First-principles data

HfTaVSi6 (space group P2), Nb substituting for Ta, 1 in 4 by HISS => electronic density of states near the Fermi level (within about 0.4 eV) 0.202 states/eV per atom
CsCl-type VRu, Pt atom occupying a vanadium lattice site (Pt_{V}), 1/16 substitution by DFT-PBEsol => electronic density of states near the Fermi level (within about 0.4 eV) 1.216 states/eV per atom
hafnium tungsten titanium carbide HfWTi3C5 (space group R3m, #160) by r²SCAN+SOC => electronic density of states near the Fermi level (within about 0.4 eV) 0.230 states/eV per atom
Cu2ZnSnSeTe3 (space group Cm) by DFT (LDA) => electronic density of states near the Fermi level (within about 0.4 eV) 0.181 states/eV per atom
Ag2CuSbSe4 (space group I-42m, #121), Li atom occupying an Ag lattice site (LiAg), 1/8 substitution by r²SCAN+D4+SOC => electronic density of states near the Fermi level (within about 0.4 eV) 0.253 states/eV per atom
W2V2S5Se3 (space group P3m1, #156), neutral vacant vanadium site (Va_{V}) (next to 6 S), 36-atom simulation cell by HSE06+D3(BJ) => electronic density of states near the Fermi level (within about 0.4 eV) 0.090 states/eV per atom, highest spin moment of any atom 1.112 Bohr magnetons
Hf4Zr11MoC8N8 (space group Fmm2) by DFT-r2SCAN => electronic density of states near the Fermi level (within about 0.4 eV) 0.253 states/eV per atom
η-Ti4Ni2O, Cu atom occupying a Ni lattice site (CuNi), 1/8 substitution by BEEF-vdW => electronic density of states near the Fermi level (within about 0.4 eV) 1.078 states/eV per atom, spin polarization P close to the Fermi level 5.52 %, total magnetization of the cell 6.547 Bohr magnetons, highest spin moment of any atom 0.326 Bohr magnetons
potassium ruthenium bromide K2RuBr6 (space group Fm-3m, #225), neutral K self-interstitial (K_{i}), 36-atom simulation cell by DFT-PBEsol => electronic density of states near the Fermi level (within about 0.4 eV) 0.465 states/eV per atom, spin polarization P close to the Fermi level -65.04 %, total magnetization of the cell 7 Bohr magnetons, highest spin moment of any atom 1.215 Bohr magnetons
yttrium aluminum oxide Y3AlO (space group Pm-3m, #221) by DFT-HSE06 => electronic density of states near the Fermi level (within about 0.4 eV) 0.510 states/eV per atom
Fe3Co2Ni7 intermetallic (space group Amm2, #38), neutral vacant Co site (VCo), 24-atom simulation cell by DFT-HSE06 => electronic density of states near the Fermi level (within about 0.4 eV) 0.245 states/eV per atom, spin polarization P close to the Fermi level -19.40 %, total magnetization of the cell 35.28 Bohr magnetons, highest spin moment of any atom 3.412 Bohr magnetons
MgYAgAu intermetallic (space group I4/mmm, #139) by OFR2 => electronic density of states near the Fermi level (within about 0.4 eV) 0.531 states/eV per atom, mixing energy relative to MgYAu2 and MgYAg2 in the P4/mmm structure -9.300 meV atom⁻¹